DFT results

We ran r2SCAN meta-GGA on a neutral Ti monovacancy (V<sub>Ti</sub>) (next to 3 Cu and 5 Ru) in Ti<sub>2</sub>Ta<sub>2</sub>Ru<sub>3</sub>Cu [R3m, #160] (supercell size: 32 atoms) and found that its mean radial displacement of the defect's first coordination shell (positive outward) is -0.350 Å and its greatest distance moved by any host atom is 1.020 Å. When a neutral Ni-on-Ir antisite (next to 4 Ir and 8 Ni) in Ir3Ni4 [I4/mmm] (35-atom cell) is calculated with DFT (PBEsol), the mean radial displacement of the defect's first coordination shell (positive outward) is -0.025 Å and the greatest distance moved by any host atom is 0.030 Å. When a neutral Sc-on-Ga antisite defect (Sc<sub>Ga</sub>) in Sc<sub>3</sub>Co<sub>2</sub>Ga [P4/mmm, #123] (supercell size: 24 atoms) is calculated with DFT (PBEsol), the mean radial displacement of the defect's first coordination shell (positive outward) is 0.037 Å and the greatest distance moved by any host atom is 0.083 Å. When a neutral Ca vacancy in Ca2Au4Ga3Sn [P-4m2] (30-atom cell) is calculated with r2SCAN meta-GGA, the mean radial displacement of the defect's first coordination shell (positive outward) is 0.000 Å and the greatest distance moved by any host atom is 0.147 Å.